DFT results

formula	symmetry	method	bulk modulus B [GPa]
rhombohedral SrZrAs₂	R3̄m, No. 166	r2SCAN	73